Computed values

Q: What does r2SCAN-D4//ωB97X-D3(BJ) give for dissociative ionization of gaseous Cr(CO)<sub>5</sub>(N<sub>2</sub>) by electron impact to give Cr(CO)<sub>5</sub> + N<sub>2</sub>⁺ + 2 e⁻?
A: The reaction threshold energy from thermochemistry at 0 K is 16.58 eV.

Q: What does ωB97M-V//ωB97X-D3(BJ) give for the gas-phase dissociative ionization e⁻ + Se(NH2)(OtBu) → Se(NH2)⁺ + OtBu + 2 e⁻ (remark: not checked against measurements; spin-contaminated)?
A: The reaction threshold energy from thermochemistry at 0 K is 10.79 eV.

Task: estimate the r2SCAN-D4//ωB97X-D3(BJ) result for the gas-phase dissociative electron attachment e⁻ + AsCl2(OiPr) → AsCl(OiPr)⁻ + Cl (remark: not checked against measurements).
Answer: reaction threshold energy from thermochemistry at 0 K 2.18 eV

Task: estimate the ωB97M-V//ωB97X-D3(BJ) result for the gas-phase dissociative electron attachment e⁻ + Ni(OH)(dmamp) → Ni(OH) + dmamp⁻ (dmamp: 1-dimethylamino-2-methyl-2-propoxo) (remark: not checked against measurements).
Answer: reaction threshold energy from thermochemistry at 0 K 2.51 eV